Calculated properties

Q: What does LDA give for FeLa2O6Zn (space group R-3, no. 148)?
A: The net magnetization is 0.2 Bohr magnetons per atom.

Q: What does PET-OMat-S (machine-learned potential) give for magnesium germanium phosphide (space group P-4m2, no. 115) ([100] axis strained uniaxially by -1.5%)?
A: The total energy per atom referenced to zero strain is 1.760 meV atom⁻¹ and the uniaxial stress (tension positive) is -1.596 GPa.

Task: estimate the PET-OMAD-S (machine-learned potential) result for PbPt5 (space group Cmmm, no. 65).
Answer: lowest zone-center optical phonon frequency (negative if imaginary) 79.61 cm-1

Task: estimate the GGA-PBEsol result for GeLi2S4Th (space group P2/m, no. 10).
Answer: hole effective mass (harmonic mean over directions) 0.358 m0, Hill shear modulus 26.36 GPa, aggregate Young's modulus Y (VRH) 66.88 GPa, ω_max(Γ) of the simulation cell 304.4 cm-1, isotropic Poisson ratio (VRH) 0.269 and vL (polycrystal) 4.253 km s⁻¹

Task: estimate the r2SCAN+D3(BJ) result for CCa2O4 (space group Pnma, no. 62).
Answer: calculated minimum direct energy gap 4.429 eV

Task: estimate the r²SCAN result for BaBiO6Pt (space group P312, no. 149) ([11-20] axis strained uniaxially by +1%).
Answer: lowest zone-center optical phonon frequency (negative if imaginary) 87.97 cm-1

Q: What does PET-MAD-S 1.6 (machine-learned potential) give for AlPd5 (space group C2/m, no. 12) (constrained to the Pd5Sn lattice)?
A: The lowest zone-center optical phonon frequency (negative if imaginary) is 42.57 cm-1.

Task: estimate the Tersoff (force field) result for C5Si7 (space group P31m, no. 157).
Answer: Hill shear modulus 339.0 GPa, aggregate Young's modulus Y (VRH) 736.7 GPa, ω_max(Γ) of the simulation cell 2174 cm-1, ΔE_mix vs. P63/mmc Si and P63/mmc C -2.948 meV atom⁻¹, isotropic Poisson ratio (VRH) 0.087 and Vickers hardness HV from an empirical formula 51.19 GPa